Computed values

With HSE06 on r2SCAN geometries, we obtain for an O atom (bonded to 2 In, 1 Ga and 1 Zn; to 2 In and 1 Zn without the defect; 2.43 Å from the defect) at interstitial H (charge -1; as H on metal; nearest metals Zn at 1.7 Å, In at 2.0 Å, Zn at 2.1 Å, Ga at 2.7 Å and Ga at 3.4 Å) in a-InGaZnO₄ (cooling rate 270 K/ps) (remark: such values missed their lab check; a learned potential made the glass; usually not the lowest form at this charge) a quadrupole coupling C_Q of ¹⁷O of -1.04 MHz.